r²SCAN gives PbPd2O4 (space group I4_1/a, No. 88) a real part of the dielectric constant at a wavelength of 633 nm of 7.5 and an absorptive part ε2 of the complex permittivity for 633 nm light of 13. r²SCAN gives LaPtAuSn2 (space group P4/nmm, No. 129) a real part of the dielectric constant at a wavelength of 633 nm of 1.6 and an absorptive part ε2 of the complex permittivity for 633 nm light of 17.